Calculated properties

Compound & Space group & Theory & Average distance between Co and its 12 nearest neighbours [Å] \\
\hline
Co3NiCu2In2 & Fmmm, #69 & DFT-r2SCAN & 2.672 \\